Simulation summary

At the harmonic transition-state theory on optB88-vdW//rev-vdW-DF2 level, the reaction CH3CH(CH3)NCCH* → CH3C(CH3)NCCH* + H* on Co/Si-terminated CoSi(100) (remark: the same calculation in rev-vdW-DF2 missed its lab check on barriers) shows a log10(k_1/s⁻¹), forward step, T = 200 °C of 2.7, a log10(k_1/s⁻¹), forward step, T = 300 °C of 4.4, a log10(k_1/s⁻¹), forward step, T = 400 °C of 5.7 and a log10 k_b (s⁻¹ per site, unit coverages) at 300 °C of 8.9.
At the scalar-relativistic CCSD(T) level, a free pair of neutral copper and tin atoms (lowest-energy state found, with respect to the isolated atoms) (remark: not checked against measurements) shows an interaction energy at a separation of 0.8 Å of 410.9 eV, an interaction energy at a separation of 0.9 Å of 259.3 eV, an interaction energy at a separation of 1 Å of 163.0 eV, an interaction energy at a separation of 1.1 Å of 100.6 eV, an interaction energy at a separation of 1.2 Å of 62.19 eV and an interaction energy at a separation of 1.3 Å of 38.69 eV.
According to PBEsol on HSE06 geometries, a nearest-neighbor F_{i}–F_{i} pair in GaInO4Zn (P2/m) (Ga and Zn ordered in rows, charge -1, spin 1/2, about Cs symmetry, nucleus: Ga with 1 F at 1.89 Å and 5 O at 1.91 to 2.11 Å, 1.91 Å from the atom with the most spin, mean of 2 alike) (remark: this charge is never the stable one) has a ⁶⁹Ga quadrupole coupling constant of -23.7 MHz and a spin density integrated over the atom's Voronoi cell of -0.005 electrons.
According to r²SCAN, an additional N atom in a-MoN (mean of the model structures) (remark: not checked against measurements; the glass itself settled at a saddle, which makes this unsure; a most stable site has a host atom moved to another place, and a lower one may have been missed; one hop may have a higher saddle; the chain of hops may not join up in DFT; leaves out a cell with no converged saddle; exchange with the host's own atoms wasn't searched, and may be easier; a learned potential made the glass) has a zero-point correction to the activation energy of diffusion of -0.01 eV.
According to rev-vdW-DF2//r2SCAN+rVV10, the reaction O-H* + Ta(NtBu)(NEt2)3 → O-Ta(NtBu)(NEt2)2* + HNEt2 (first ligand exchange) on hydroxylated hexagonal La2O3(0001) surface with 10.0 OH/nm² (cell cross-section 1.20 nm² parallel to the surface) (remark: not checked against measurements) has an adsorption energy before reaction (negative if bound) of -1.12 eV, a reaction energy with both reactants and products at infinite separation of -1.71 eV, a reaction energy for the lowest-energy site found, between separated reactants and separated products of -1.93 eV and an E_rxn with the gaseous product still adsorbed, relative to the separated reactants of -1.09 eV.
At the PBEsol (partly with r2SCAN force constants) + T-matrix and Boltzmann transport level, a S_{As} center in cubic AlAs (q = +1, n_def = 1 × 10²⁰ cm⁻³, no scattering by free carriers) (remark: the same calculation in r2SCAN missed its lab check on dopants that give free carriers; the defect's scattering is probably a little low) shows a lattice thermal conductivity κ_L at 200 K of 74.1 W/m·K, a lattice thermal conductivity κ_L at 400 K of 36.5 W/m·K and a lattice thermal conductivity κ_L at 600 K of 23.5 W/m·K.
At the r2SCAN-D4//ωB97X-D3(BJ) level, gaseous Li(dmae) (name: (2-dimethylaminoethoxo)lithium) (remark: not checked against measurements) shows a vertical ionization energy of 7.48 eV and an adiabatic ionization energy (AIE) of 7.13 eV.
According to ωB97X-D3(BJ), gaseous InH3(SMe2) (name: (dimethyl sulfide)trihydridoindium) has a ZPE correction of 2.619 eV.
According to r²SCAN, a Ga atom (bonded to 4 O at 1.85 to 1.90 Å) in amorphous In-Ga-Zn oxide (In:Ga:Zn = 1:3:6) (defect-free, quenched sample 4) (remark: such values missed their lab check; a learned potential made the glass) has a nuclear quadrupole coupling constant C_Q of ⁷¹Ga of 22.8 MHz and a quadrupolar asymmetry of 0.16.
At the r²SCAN level, a Ga atom (bonded to 5 O at 1.90 to 2.23 Å) in non-crystalline In-Ga oxide of metal composition In:Ga = 2:1 (pristine, quenched model 2) (remark: such values missed their lab check; a learned potential made the glass) shows a nuclear quadrupole coupling constant C_Q of ⁷¹Ga of 9.5 MHz and a quadrupolar asymmetry of 0.70.
At the HSE06 on r2SCAN geometries level, a Zn atom (neighbours O at 1.94, 1.98, 2.00 and 2.05 Å; H at 1.77 Å; nearest metal Zn at 2.71 Å; 1.77 Å from the defect) at interstitial H (charge 0; as H on metal; nearest metals Zn at 1.8 Å, Zn at 1.8 Å, Zn at 1.9 Å, Zn at 2.8 Å and In at 3.2 Å) in non-crystalline In-Zn oxide of metal composition In:Zn = 1:2 (remark: a learned potential made the glass; this form is never the stable one in HSE06) shows a s-channel spin population in the atom's projector augmented-wave sphere of -0.007 electrons, an atomic p spin population (PAW sphere) of -0.001 electrons and an on-site d spin population (PAW sphere) of 0.058 electrons.
According to optB88-vdW//r2SCAN+rVV10, the reaction C6H6N* + H* → aniline at a full inhibitor layer of aniline (bound by aniline + OH* → C6H6N* + H2O; 3.6 per nm²) on wurtzite CoO(0001) with 5.7 bridging OH per nm² (a model of cobalt's native oxide) (1.40 nm² cell) (remark: r2SCAN+rVV10 missed its lab check on layers' densities and losses; other bonds change too; this method nearly closes the oxide's gap) has a ΔE_rxn to the separated products of 1.61 eV and a reaction energy for desorption of the gaseous product of 1.24 eV.